crystal	method	result
2-fold supercell of the molybdenum Σ3(111) grain boundary containing an open-site vacancy	r2SCAN	segregation energy normalised per defect -2.26 eV; grain boundary excess energy 2.419 J/m^2; grain boundary expansion 0.294 Å
O/Cu(111) system at an applied strain of -2%	BEEF-vdW (Quantum ESPRESSO, free layers: 2, k points: 16, layers: 6)	adsorption energy E<sub>ads</sub> of O at 1/4 monolayer -1.33 eV; work-function change Δφ at 1/4 monolayer 1.06 eV
As diffusion via Si⁰–Sn–O (substitutional Sn on the Si²⁺ site) at the SiO<sub>2</sub>/Si(001) interface (model A, entry 32, d(Si–Si) = 2.36 Å, ∠Si–O–Si = 142°)	HSE06	formation energy with the atom's chemical potential taken in crystalline Si 0.63 eV; total-energy change for the migration step 1.31 eV; migration barrier height ΔE<sub>m</sub> 2.59 eV
oxygen on a monolayer of Ni on Cu(111) at +3% strain	RPA (VASP)	incremental adsorption energy of O from 1/2 to 1 ML coverage -0.41 eV